Simulation summary

[PBEsol+SOC] PrCu2Sn2(100) surface (P4/nmm), 6.6 Å film: E_surf = 1.09 J m⁻²